Computed values

SnBeLi₂Te₄ in #82, gap: G0W0, wavelength: 248, period: 100, width: 30, height: 150 by r2SCAN+rVV10 with the gap of G₀W₀@r2SCAN, with independent particles -> refractive index n of the film at 248 nm 2.95, film extinction coefficient at 248 nm 1.44
CrO2 in Pbcn by a learned potential, quasi-harmonic to first order, on a structure that the potential relaxed and DFT didn't -> α_c (300 K, MLIP) 2.1 10⁻⁶/K [expt.: CrO2 (tetragonal, P42/mnm): linear thermal expansion coefficient = -14.9 10⁻⁶/K (along c, 298 K)]